Within one-shot HSE06 on r²SCAN+rVV10 orbitals and geometries, a free-standing (111) film of 6 cation layers cut from monoclinic (P21/c) HfO2 (bare, doped with 1 La for Hf and 1 interstitial H per 49 Å² cell, dopants in the outermost cation layer) (remark: not checked against measurements) is found to have a solution energy (taking up hexagonal La2O3 and H2O and giving off monoclinic HfO2) of -1.861 eV per La. an unsupported 6-cation-layer (111) slab cleaved from ferroelectric o-Hf0.5Zr0.5O2 (Pca21) (polar axis c, Hf and Zr in alternate planes, 1×2 cell, with 2 × (OH⁻ added on the positive face and H⁺ added on the negative face), doped with 2 La for Hf and 1 O vacancy per 91 Å² cell, dopants in the outermost cation layer at the polarization's negative face) was studied in PBEsol on r²SCAN+rVV10 geometries (remark: not checked against measurements; includes a lasting rearrangement of the host), where its solution energy (taking up hexagonal La2O3 and giving off monoclinic HfO2) equals -1.029 eV per La.